{"formula": "amorphous C72Si28 (2.741 g/cc)", "xc": "r²SCAN+rVV10", "remark": "a learned potential made the glass", "Young's modulus [GPa]": 267, "mean bond length [Å]": 1.733, "formation energy [eV/atom]": 0.524, "pressure [GPa]": 4.0}
{"formula": "amorphous Si0.79Sr0.21O0.52N0.85", "xc": "r²SCAN+rVV10", "remark": "a learned potential made the glass", "density [g/cm³]": 3.289, "Young's modulus [GPa]": 138, "mean coordination of the cations": 4.63, "mean bond length [Å]": 2.028, "formation energy [eV/atom]": -1.86}
{"formula": "amorphous In2O3-Ga2O3-ZnO (32.4 mol% Ga2O3 and 19.8 mol% ZnO, balance In2O3)", "xc": "r²SCAN", "remark": "a learned potential made the glass", "static dielectric constant": 14.7}
{"formula": "amorphous Ge31Te28Se22As19", "xc": "r²SCAN with HSE06's shift", "remark": "a learned potential made the glass", "refractive index at 1550 nm": 3.867}
{"formula": "amorphous Al0.77Hf0.23O1.5N0.08", "xc": "r²SCAN+rVV10", "remark": "a learned potential made the glass", "density [g/cm³]": 5.130, "Young's modulus [GPa]": 164, "mean coordination of the cations": 5.02, "mean bond length [Å]": 1.907, "formation energy [eV/atom]": -3.24}
{"formula": "amorphous Ge43Te37Se20", "xc": "r²SCAN+rVV10", "remark": "a learned potential made the glass", "density [g/cm³]": 5.152, "Young's modulus [GPa]": 26.6, "mean coordination": 2.86, "mean bond length [Å]": 2.594, "formation energy [eV/atom]": -0.0224}
{"formula": "amorphous Te69Ge22S9", "xc": "r²SCAN+rVV10", "remark": "a learned potential made the glass", "density [g/cm³]": 5.202, "Young's modulus [GPa]": 20.2, "mean coordination": 2.54, "mean bond length [Å]": 2.647, "formation energy [eV/atom]": 0.0289}
{"formula": "amorphous In2O3-SiO2-Ga2O3-WO3 (molar ratio 47.7:32.8:8.6:10.9)", "xc": "r²SCAN with HSE06's shift", "remark": "a learned potential made the glass", "theoretical Tauc gap [eV]": 3.50, "refractive index at 633 nm": 1.950}
{"formula": "amorphous ZnO-GeO2-SnO2 (molar ratio 46:29:25)", "xc": "r²SCAN+rVV10", "remark": "a learned potential made the glass", "density [g/cm³]": 5.584, "Young's modulus [GPa]": 101, "mean coordination of the cations": 4.78, "mean bond length [Å]": 1.960, "formation energy [eV/atom]": -1.69}
{"formula": "amorphous La2O3-SrO-ZrO2 (molar ratio 25:45:30)", "xc": "r²SCAN", "remark": "a learned potential made the glass", "static dielectric constant": 20.8}
{"formula": "amorphous Si58Mg33Y9 oxynitride with 40% N", "xc": "r²SCAN+rVV10", "remark": "a learned potential made the glass", "density [g/cm³]": 3.167, "Young's modulus [GPa]": 144, "mean coordination of the cations": 4.45, "mean bond length [Å]": 1.902, "formation energy [eV/atom]": -2.29}
{"formula": "amorphous Zr59Hf41 oxide", "xc": "r²SCAN with HSE06's shift", "remark": "a learned potential made the glass", "theoretical Tauc gap [eV]": 5.12, "refractive index at 633 nm": 2.161}
{"formula": "amorphous Ag11Se89", "xc": "r²SCAN with HSE06's shift", "remark": "a learned potential made the glass; this method failed a lab check: Tauc gap, between like materials", "theoretical Tauc gap [eV]": 0.829}
{"formula": "amorphous In2O3-Al2O3 (molar ratio 64:36)", "xc": "r²SCAN", "remark": "a learned potential made the glass", "static dielectric constant": 13.9}
{"formula": "amorphous Al2O3-Ta2O5-Y2O3 (molar ratio 50:31:19)", "xc": "r²SCAN+rVV10", "remark": "a learned potential made the glass", "density [g/cm³]": 5.535, "Young's modulus [GPa]": 121, "mean coordination of the cations": 5.34, "mean bond length [Å]": 1.988, "formation energy [eV/atom]": -3.28}
{"formula": "amorphous Zr0.58La0.42O0.86N0.62", "xc": "r²SCAN with HSE06's shift", "remark": "a learned potential made the glass", "theoretical Tauc gap [eV]": 3.12, "refractive index at 633 nm": 2.451}